Computed values

crystal, symmetry, system, method, remark, result
α-AlF3(01-12) at its fivefold site, -, "reaction Al(C2H5)* + 2 F* → Al vacancy + AlF2(C2H5)(g) at a top Al atom (originally bonded to 5 F), 1.92 nm² cell", rev-vdW-DF2//r2SCAN+rVV10, not checked against measurements; a state may be metastable, E_des of the etch product 3.99 eV
amorphous Al2O3 with 7.2 OH/nm², -, "reaction O-H* + Mo(PhEt)2 → O-Mo(PhEt)(PhEt·H)* (Mo(PhEt)2 = bis(ethylbenzene)molybdenum) at a full inhibitor layer of acetylacetone (enol) (bound by Hacac + OH* → C5H7O2* + H2O; 3.6 per nm²), less one molecule per cell,, 1.11 nm² cell", r2SCAN+rVV10, an unconfirmed saddle; one patch of a glass that a learned potential made; the slab has a lower form, TS bond length of the reacting H–C pair 1.34 Å; TS bond length of the reacting Mo–O pair 2.08 Å; TS bond length of the reacting O–H pair 1.36 Å; TS bond length of the reacting Mo–C pair 2.23 Å
monoclinic ZrO2, -, "sulfur replacing oxygen, on the O site with 3 Zr neighbours at a mean 2.09 Å, net spin 1 μB at charge +5 and 0 μB at charge +4, in a metastable form at charge +4", HISS, it has rearranged away from the named sites; one charge is never the lowest (negative U); an unsure charge correction; the host itself traps this carrier about as well; this method missed its lab check, transition level (4+/5+) above Ev 0.97 eV; transition level (4+/5+) below Ec 5.17 eV
CuAl2, "I4/mcm, #140", magnesium replacing copper, r²SCAN, -, net Bader charge of magnesium 1.51 e; μ(Mg) 0.0 μ_B; Ω_rel 12.4 Å3; d_min(Mg-Cu) 2.41 Å; d_min(Mg-Al) 2.71 Å
Cu(111) (clean surface), -, "reaction AlCl3 → AlCl2* + Cl*, 0.88 nm² cell", RPBE//r2SCAN+rVV10, r2SCAN+rVV10 missed its lab check on barriers, reaction barrier from the adsorbed state 0.21 eV; transition-state energy relative to the separated reactants 0.03 eV
"OH-containing amorphous SiO2 (OH/Si molar ratio 1/6, cell composition Si36O75H6)", -, "one N2 molecule, at one cell's lowest site, centred 3.21 Å from the nearest atom of the undisturbed glass, closest contact N to O 3.01 Å, at rest", r2SCAN+rVV10, the glass is a bond-switching model, Bader charge q_mol of the molecule 0.00 e; intramolecular bond distance 1.112 Å; maximum displacement magnitude among the glass matrix atoms 0.03 Å; ΔE_strain of the amorphous host 0.00 eV
F–Si(100)(2×1) with one Si–F bond per dimer atom, -, "O atom (in C7H5CoO2; bonded to C, and to Si of the surface) of reacted CoCp(CO)2 (inserted into a surface Si-Si bond), coverage 0.85 per nm²", HSE06 ΔSCF on r2SCAN+rVV10 geometries, not checked against measurements; other products may be lower, core-level O 1s binding-energy shift (relative to O bonded to C in gaseous CoCp(CO)2) -1.06 eV
bare Pt(111) slab, -, "O atom (in ClMoO2; bonded to Mo) of the adsorbed product of the step MoO2Cl2 → MoO2Cl* + Cl*, coverage 0.94 per nm²", r2SCAN ΔSCF on r2SCAN+rVV10 geometries, "its lab check passed, but had no case like this; the program warned about the relaxation's electronic state; the product may have lower forms", "binding energy of the O 1s photoemission line (zero at the Fermi level, calibrated using one measured line) 529.69 eV"
"one Mn atom on free-standing monolayer 1H-TaS2 with two S vacancies, one in each face and as close as they can be", -, -, RPBE on rev-vdW-DF2 geometries, the same calculation in r2SCAN+rVV10 missed its lab check, "binding energy at the most stable site, relative to the free atom (positive = bound) 2.92 eV; saddle-point energy for permeation relative to the free atom -0.79 eV; most favorable site energy, adatom on the perfect sheet as reference 0.07 eV; transition-state energy for passing through the sheet, relative to an adatom on the pristine sheet 2.20 eV"
an O vacancy holding two H in amorphous In-Ga-Zn oxide (In:Ga:Zn = 3:1:2), -, mean over sites, HSE06 (relaxed in HSE06) + transition-state theory with r2SCAN prefactors, a learned potential made the glass; not checked against measurements; in r2SCAN it would probably ionise first at some sites; a larger cell would probably lower r2SCAN's barrier at most sites, "lg of the lowest-barrier 2 metal–H → H2 rate in s⁻¹, 0 charge state, 100 °C -1.4; lg of the lowest-barrier 2 metal–H → H2 rate in s⁻¹, 0 charge state, 250 °C 2.7; lg of the lowest-barrier 2 metal–H → H2 rate in s⁻¹, 0 charge state, 400 °C 5.0"
isolated neutral N–Rh atom pair, -, "lowest electronic state found, classical scattering by the repulsive part of the potential, by centre-of-mass energy", scalar-relativistic MP2, "not checked against measurements; far from CCSD(T), as second order isn't enough", elastic momentum-transfer cross section Qm at 100 eV 2.36 Å²; elastic momentum-transfer cross section Qm at 300 eV 1.49 Å²; elastic momentum-transfer cross section Qm at 1000 eV 0.762 Å²; elastic momentum-transfer cross section Qm at 3000 eV 0.341 Å²
SiGe (F-43m) with Sn on 3.12% of the Ge sites (7.3×10²⁰ cm⁻³), -, "ordered alloy, periodic array of neutral dopants, at the undoped r2SCAN lattice, no spin-orbit coupling", HSE06 on r2SCAN geometries, not checked against measurements, ΔEV on doping (host-core aligned) 0.024 eV; unfolded spectral weight of the valence band maximum 99 %; projection of the VBM state onto Sn 3.1 %; doping-induced conduction band edge shift (aligned at the host cores) 0.001 eV; fraction of spectral weight preserved at the conduction band edge 99 %; Sn-projected weight of the conduction-band edge 1.9 %
gaseous RuOBr, -, name: bromooxoruthenium, r2SCAN-D4//ωB97X-D3(BJ), a ground state's spin is unsure, Eel(doublet) − Eel(quartet) 0.22 eV
"H-transfer step from adsorbed CH3C(C)CCH2 to the Ru(0001) surface, CH3C(C)CCH2* → CH3C(C)CCH* + H*", -, -, RPBE//rev-vdW-DF2, -, Ea from the adsorbed reactant 0.42 eV
the reaction Rh(acac)(CO)2* → Rh(acac)(CO)* + CO* on Rh(111) precovered with 6.4 CH3 per nm², -, "1.57 nm² cell, acac: acetylacetonate", harmonic transition-state theory on r2SCAN+rVV10//rev-vdW-DF2, "the same calculation in rev-vdW-DF2 missed its lab check on clean surfaces' barriers; the slab's lower magnetic state isn't used; may be too fast, as any rise to the separated fragments isn't counted", "log10 of the forward rate coefficient in s⁻¹ at 200 °C 10.7; log10 of the forward rate coefficient in s⁻¹ at 300 °C 11.1; log10 of the forward rate coefficient in s⁻¹ at 400 °C 11.3; log10 of the reactive sticking probability at 300 °C, assuming no blocking by the layer 0.0"
amorphous Ga-Zn mixed oxide with a molar Ga-to-Zn ratio of 1:2, -, "Zn atom (bonded to 4 O; 3.20 Å from the defect) at interstitial H (charge -1; as H on metal; nearest metals Zn at 1.6 Å, Zn at 1.8 Å, Zn at 2.8 Å, Zn at 3.2 Å and Ga at 3.3 Å)", r²SCAN, "not checked against measurements; a learned potential made the glass; usually not the lowest form at this charge; includes a lasting rearrangement of the glass; without the cell's charged background, about 0.2 eV higher per unit of positive charge; with the core hole its sign may differ", "Zn 1s binding energy shift in the initial-state approximation, relative to the Zn mean in the pristine film 0.03 eV; initial-state Zn 1s core-level binding energy shift relative to the same atom in the defect-free structure -0.37 eV"